Compound & Symmetry & Theory & Result \\
\hline
1T-WS2 & P-3m1 & DFT-HSE06 & density of electronic states g(E) within roughly 0.2 eV on either side of the Fermi level 0.282 states/eV per atom; mean Fermi velocity ⟨v$_F$⟩ 5.491 10⁵ m/s \\
LaNi2O4 & I41/a & DFT-PBEsol & density of electronic states g(E) within roughly 0.4 eV on either side of the Fermi level 0.614 states/eV per atom; electron spin polarization in an energy window around E$_F$ -50.31 %; isotropic shear modulus μ (Hill approximation) 49.42 GPa; Young's modulus (Voigt–Reuss–Hill average) 135.2 GPa; elastic stiffness c11 206.9 GPa; elastic stiffness c12 131.4 GPa \\